Computed values

r2SCAN+rVV10 gives Ba2EuCl7 [P21/c] a magnetisation of 0.25 T.
r2SCAN+U+rVV10 gives Cl6NaRb2Ti [Immm, #71] a magnetisation of 0.044 T.